DFT results

| Crystal | Space group | Method | Remark | Directionally averaged hole effective mass (harmonic mean) [m_e] |
|---|---|---|---|---|
| CaKClBr2 | Cmcm | DFT (r2SCAN) | - | 1.400 |
| PtCl3I | C2/m | DFT-LDA | doubtful | 1.506 |